Simulation summary

When S$_{\mathrm{O}}$ in monoclinic hafnium oxide (O site with 3 Hf ligands, mean bond length 2.08 Å, net spin moment 1 μB when the charge is +5 and 0 μB when it is +4) is calculated with HISS (remark: it has rearranged away from the named sites; one charge is never the lowest (negative U); the same atoms are lower as another defect; an unsure charge correction; the host also self-traps holes; such barriers missed their lab check, and real ones can be far lower), the classical hole capture barrier at charge +4 from the configuration coordinate diagram is 0.12 eV and the Marcus-theory energy barrier to hole capture, initial charge +4 is 0.09 eV.